Q: What does DFT-PBEsol give for C substituting for N (next to 6 Sc) in Sc4InN5 (C2/m) (1 in 15)?
A: The ΔE_sub is 4.1 eV.

Q: What does DFT-PBEsol give for a Sn dopant on a Sb site (SnSb) in cuprostibite (Cu2Sb) (substitution level 1/8)?
A: The ΔE_sub is -0.1 eV.

Q: What does PET-OMAD-S (machine-learned potential) give for a Mo dopant on a Zr site (MoZr) in trigonal ZrTi2N3 (P-3m1, no. 164) (substitution level 1/4)?
A: The ΔE_sub is 3.0 eV.

Q: What does rev-vdW-DF2 give for a Hf dopant on an In site (HfIn) in cubic InRu (Pm-3m, no. 221) (substitution level 1/16) (remark: doubtful: it includes the strain energy of another functional's geometry)?
A: The ΔE_sub is -2.7 eV.

Q: What does SevenNet-l3i5 (machine-learned potential) give for an Ag dopant on an Au site (AgAu) in aurostibite (AuSb2) (substitution level 1/8)?
A: The ΔE_sub is 0.5 eV.

Task: estimate the r²SCAN+D3(BJ) result for a P dopant on a Te site (PTe) in rhombohedral Bi2TeI (R-3m, no. 166) (substitution level 1/8).
Answer: ΔE_sub 1.0 eV

Task: estimate the DFT (r2SCAN) result for an As dopant on a Ge site (AsGe) (site 2 of 3) in monoclinic Si5C2Ge3 (Cm, no. 8) (substitution level 1/9).
Answer: ΔE_sub 0.0 eV

Q: What does PBE+D3(BJ) give for a Se dopant on a Sb site (SeSb) (site 3 of 4) in trigonal Al3AsSb2 (P3m1, no. 156) (substitution level 1/12) (remark: doubtful: it includes the strain energy of another functional's geometry)?
A: The ΔE_sub is -0.3 eV.

Q: What does SevenNet-0 (machine-learned potential) give for Zn substituting for Al in GaAlP2 (P3m1) (1 in 9)?
A: The ΔE_sub is 0.9 eV.

Task: estimate the DFT (r2SCAN) result for Sn substituting for Al in NiAl2 (P-3m1) (1 in 18) (remark: doubtful: it includes the strain energy of another functional's geometry).
Answer: ΔE_sub 1.2 eV

Task: estimate the PBE+D3(BJ) result for a N dopant on a C site (NC) in tetragonal Pb2CSe2 (I-4m2, no. 119) (substitution level 1/5).
Answer: ΔE_sub -1.3 eV

Q: What does PET-OMat-S (machine-learned potential) give for a Ga dopant on a Si site (GaSi) in monoclinic Ge3SiO8 (C2/m, no. 12) (substitution level 1/4)?
A: The ΔE_sub is 3.8 eV.

Q: What does PET-OMat-S (machine-learned potential) give for a Li dopant on a Mg site (LiMg) in hexagonal MgFeB4 (P6/mmm, no. 191) (substitution level 1/4)?
A: The ΔE_sub is 0.0 eV.

Task: estimate the SevenNet-0+D3(BJ) (machine-learned potential) result for F substituting for O (site 2 of 3) in BaTiO3 (Pmm2) (under +0.8% of biaxial strain in the (100) plane, 1 in 24).
Answer: ΔE_sub -0.8 eV

Q: What does DFT-PBEsol give for a Mo dopant on a Ti site (MoTi) in G-phase Ti6Ni16Ge7 (substitution level 1/6)?
A: The ΔE_sub is 1.6 eV.

Task: estimate the PBE+D3(BJ) result for Fe substituting for Ga (site 6 of 8) in Ga4Se3S (P3m1) (1 in 24).
Answer: ΔE_sub 1.6 eV